First-principles data

monoclinic HfO2(-111) fluorinated to 18.3 F atoms/nm², surface F atom (bonded to Hf, and to In of the adsorbate; 0.1 Å above the adsorbate-free surface's top heavy atom; one of 2 alike) beside reacted InMe3 (split into C2H6In (on F) and CH3 (on Hf)), 0.76 nm⁻² coverage by r2SCAN ΔSCF on r2SCAN+rVV10 geometries (remark: its lab check passed, but had no case like this; the surface is metastable, as it has a lower form; other products may be lower) => core-level F 1s binding energy (from the vacuum level of the adsorbate-free surface, calibrated to one measured line) 692.06 eV
Si(100)-(2×1), with one OH and one H on each dimer, and every OH on the same side of the row, F atom (in C4F5; bonded to C; F-C 1.32 Å; one of 4 alike) of reacted hexafluorobutadiene (split into C4F5 (on Si) and F (on Si)), coverage 0.85 per nm² by r2SCAN ΔSCF on r2SCAN+rVV10 geometries (remark: its lab check passed, but had no case like this; other products may be lower) => core-level F 1s binding energy (from the vacuum level of the adsorbate-free surface, calibrated to one measured line) 692.97 eV